Computed values

GGA-PBEsol run on CsBC in P-6m2 finished: enthalpy of formation = 0.7 eV/atom
GGA-PBEsol run on SrCa₃S₄ in #166 finished: enthalpy of formation = -2.2 eV/atom
HSE run on AuSbSn in #129 finished: enthalpy of formation = 0.1 eV/atom
GGA-PBEsol run on Ag₃AuSn in #8 finished: enthalpy of formation = -0.1 eV/atom
HSE run on B19 VPt (remark: doubtful: it includes the strain energy of another functional's geometry) finished: enthalpy of formation = -0.6 eV/atom
r2SCAN+rVV10 run on Sr₂Ni₄Si₃Ge in #38 finished: enthalpy of formation = -0.6 eV/atom
GGA-PBEsol run on KAgSe in #129 finished: enthalpy of formation = -0.6 eV/atom
rVV10 run on Ta₁₀PdPt in #12 (remark: doubtful: it includes the strain energy of another functional's geometry) finished: enthalpy of formation = -0.1 eV/atom
HSE run on AgHg₂GaTe₄ in #121 finished: enthalpy of formation = -0.3 eV/atom
rev-vdW-DF2 run on Sr₂AgAuPd₂Si₄ in #21 (remark: doubtful: it includes the strain energy of another functional's geometry) finished: enthalpy of formation = -0.6 eV/atom
r²SCAN run on CSi₅ in #156 (remark: doubtful: it includes the strain energy of another functional's geometry) finished: enthalpy of formation = 0.3 eV/atom
LAK run on Mg₂IrCu₃ in #166 finished: enthalpy of formation = -0.2 eV/atom
PET-OMat-S (machine-learned potential) run on Zr₂Pt₂GaBi in #122 finished: enthalpy of formation = -0.9 eV/atom
HSE run on TiPtAl in P63/mmc finished: enthalpy of formation = -1.0 eV/atom
r2SCAN+D3(BJ)-ATM run on MgGa₂Se₃Te in #1 (remark: doubtful: it includes the strain energy of another functional's geometry) finished: enthalpy of formation = -0.8 eV/atom
PET-OMAD-S (machine-learned potential) run on SrPbBr₂Cl₂ in #115 finished: enthalpy of formation = -1.7 eV/atom
GGA-PBEsol run on InCdBiBr₆ in #149 finished: enthalpy of formation = -0.9 eV/atom
LDA run on Sn₅GeSi₂C₂ in #8 finished: enthalpy of formation = 0.5 eV/atom
HSE run on In₂Ga₂As₃P in #5 finished: enthalpy of formation = -0.4 eV/atom
r²SCAN run on Cu₂HgSnS₂Te₂ in #5 finished: enthalpy of formation = -0.3 eV/atom
HSE run on BaSr2Ga in P4mm (remark: doubtful: it includes the strain energy of another functional's geometry) finished: enthalpy of formation = -0.2 eV/atom
GGA-PBEsol run on AgCuCdGeSe₄ in #82 finished: enthalpy of formation = -0.3 eV/atom
OFR2 run on Rh₂PdSb in #139 (remark: doubtful: it includes the strain energy of another functional's geometry) finished: enthalpy of formation = -0.2 eV/atom
GGA-PBEsol run on NaIrSe₂ in #166 finished: enthalpy of formation = -0.6 eV/atom
MACE-MPA-0 (machine-learned potential) run on Hf₄Mo in #166 finished: enthalpy of formation = 0.0 eV/atom
HSE run on SrCa₃Pt in #221 (remark: doubtful: it includes the strain energy of another functional's geometry) finished: enthalpy of formation = -0.5 eV/atom
LDA run on Pt5InAl4 in P4/mmm (remark: doubtful: it includes the strain energy of another functional's geometry) finished: enthalpy of formation = -0.8 eV/atom
r2SCAN+SOC run on ZnSc₂Au in #225 finished: enthalpy of formation = -0.7 eV/atom
GGA-PBEsol run on Al₅Sb₃O₃ in #25 finished: enthalpy of formation = -1.1 eV/atom
GGA-PBEsol run on Ba2LuAuO6 in Fm-3m finished: enthalpy of formation = -2.2 eV/atom
r2SCAN+rVV10 run on cobaltite (cobalt sulfarsenide) finished: enthalpy of formation = -0.6 eV/atom
mBEEF run on TiVC in I-42d (remark: doubtful: it includes the strain energy of another functional's geometry) finished: enthalpy of formation = -0.6 eV/atom